First-principles data

RPBE ΔSCF on r²SCAN+rVV10 geometries gives a surface Co atom (bonded to 9 Co, and to 2 C of the adsorbate; 0.1 Å above the adsorbate-free surface's top heavy atom) beside intact adsorbed C2H4 on adsorbate-free Co(0001) (areal coverage of 1.19 per square nanometer) (remark: about the mean of a spin-split line) a binding energy offset of the cobalt 2p3/2 photoemission peak from the substrate's own peak of 0.03 eV.